DFT results

formula	system	theory	remark	result
gaseous ZnH(NHtBu)⁺	doublet, cation of: (tert-butylamido)hydridozinc	ωB97X-D3(BJ)	-	zero-point energy 3.912 eV
gaseous ZrF(OH)⁺	doublet, cation of: fluoro(hydroxo)zirconium	ωB97X-D3(BJ)	-	zero-point energy 0.401 eV
gaseous In(O)Me	name: methyloxoindium	ωB97X-D3(BJ)	-	zero-point energy 1.043 eV; lowest vibrational frequency in the harmonic approximation 148 1/cm; highest vibrational frequency in the harmonic approximation 3178 1/cm
gaseous SnH2Cl2	name: dichlorodihydridotin	ωB97X-D3(BJ)	-	zero-point energy 0.453 eV; lowest vibrational frequency in the harmonic approximation 117 1/cm; highest vibrational frequency in the harmonic approximation 2044 1/cm
gaseous Zn(OH)(acac)⁺	doublet, cation of: (acetylacetonato)(hydroxo)zinc	ωB97X-D3(BJ)	-	zero-point energy 3.385 eV
gaseous SnF4(py)⁻	doublet, anion of: tetrafluoro(pyridine)tin	ωB97X-D3(BJ)	-	zero-point energy 2.652 eV
gaseous Ag(NH3)⁻	singlet, in loosely held pieces, anion of: amminesilver	ωB97X-D3(BJ)	-	zero-point energy 0.960 eV; lowest vibrational frequency in the harmonic approximation 66 1/cm; highest vibrational frequency in the harmonic approximation 3586 1/cm
gaseous SnFCl⁺	doublet, cation of: chlorofluorotin	ωB97X-D3(BJ)	-	zero-point energy 0.073 eV
gaseous ZnCl	name: zinc monochloride	ωB97X-D3(BJ)	-	zero-point energy 0.024 eV; harmonic vibrational frequency 380 1/cm
gaseous MnO(OH)2	name: dihydroxooxomanganese	ωB97X-D3(BJ)	-	zero-point energy 0.783 eV; lowest vibrational frequency in the harmonic approximation 136 1/cm; highest vibrational frequency in the harmonic approximation 3904 1/cm
gaseous COCl2⁻	doublet, anion of: carbonyl chloride	ωB97X-D3(BJ)	-	zero-point energy 0.206 eV
gaseous MgF(NH2)⁺	doublet, cation of: amidofluoromagnesium	ωB97X-D3(BJ)	-	zero-point energy 0.695 eV; lowest vibrational frequency in the harmonic approximation 79 1/cm; highest vibrational frequency in the harmonic approximation 3513 1/cm
gaseous MoCl5(SMe)	name: pentachloro(methanethiolato)molybdenum	ωB97X-D3(BJ)	-	zero-point energy 1.259 eV
gaseous BMe(NEtMe)⁻	singlet, anion of: (ethylmethylamido)(methyl)boron	ωB97X-D3(BJ)	more diffuse functions might bind the anion more; the ion is at best metastable	zero-point energy 4.053 eV
gaseous AlH(OH2)	name: aquahydridoaluminium	ωB97X-D3(BJ)	a structure keeps a stray imaginary mode	zero-point energy 0.788 eV; highest vibrational frequency in the harmonic approximation 3951 1/cm
gaseous P(NH2)⁻	doublet, anion of: amidophosphorus	ωB97X-D3(BJ)	-	zero-point energy 0.672 eV
gaseous SbH2⁻	singlet, anion of: antimony dihydride	ωB97X-D3(BJ)	-	zero-point energy 0.286 eV
gaseous InH(NH2)2⁻	doublet, anion of: diamidohydridoindium	ωB97X-D3(BJ)	-	zero-point energy 1.462 eV; lowest vibrational frequency in the harmonic approximation 111 1/cm; highest vibrational frequency in the harmonic approximation 3581 1/cm
gaseous ZrCl2(NH2)2	name: diamidodichlorozirconium	ωB97X-D3(BJ)	-	zero-point energy 1.409 eV
gaseous NiCl(NH2)	name: amidochloronickel	ωB97X-D3(BJ)	-	zero-point energy 0.700 eV; lowest vibrational frequency in the harmonic approximation 104 1/cm; highest vibrational frequency in the harmonic approximation 3661 1/cm
gaseous SnCl(OMe)	name: chloro(methoxo)tin	ωB97X-D3(BJ)	-	zero-point energy 1.161 eV; lowest vibrational frequency in the harmonic approximation 50 1/cm; highest vibrational frequency in the harmonic approximation 3115 1/cm
gaseous acac⁻	singlet, anion of: the neutral radical of the acetylacetonato ligand	ωB97X-D3(BJ)	-	zero-point energy 2.992 eV
gaseous TeH(NEtMe)⁻	doublet, in loosely held pieces, anion of: (ethylmethylamido)hydridotellurium	ωB97X-D3(BJ)	-	zero-point energy 3.059 eV
gaseous Ag(NH3)⁺	singlet, cation of: amminesilver	ωB97X-D3(BJ)	-	zero-point energy 1.050 eV; lowest vibrational frequency in the harmonic approximation 363 1/cm; highest vibrational frequency in the harmonic approximation 3591 1/cm